Calculated properties

At the r2SCAN+rVV10 level, AuCN (space group P6mm, No. 183) shows an average volume per atom of 16.2 Å3/atom.

According to PBE, thortveitite-type Y2Si2O7 has a magnetization M of 0.00 μ_B/atom.

According to r2SCAN+rVV10, BiP6F3 (space group P-1, No. 2) has an average volume per atom of 17.7 Å3/atom.

According to r²SCAN, NaLaTi2O6 (space group Imm2) has an average volume per atom of 11.5 Å3/atom.

At the r²SCAN level, Nb2VO4 (space group P-3m1, No. 164) shows an average volume per atom of 11.4 Å3/atom.

According to DD-r2SCANH with spin-orbit coupling, TaNSe (space group P213) has a difference between the lowest direct and fundamental band gaps (E_dir − Eg) in DD-r2SCANH of 0.72 eV.

According to PBE, Rh4Ga (space group I4/m, No. 87) has a D_calc of 11.33 g/cm^3, a signed distance to the hull of all other phases (positive above) of 17 meV/atom, a cohesive energy of 5.35 eV per atom and a DOS at the Fermi level of 1.25 per eV per atom.

According to r2SCAN+D4, C7H4NCl (space group P1, No. 1) has a D_calc of 1.50 g/cm^3 and a signed distance to the hull of all other phases (positive above) of 520 meV/atom.